Compound, Case, Theory, Remark, "Log10 of the equilibrium fractional coverage by the intact molecule, ignoring reactions (250 °C)"
Ir(111) (clean surface), "butanethiol adsorbed, 1.02 nm² supercell, gas pressure 10 Pa", transition-state theory on optB88-vdW//r²SCAN+rVV10, not checked against measurements, 0.0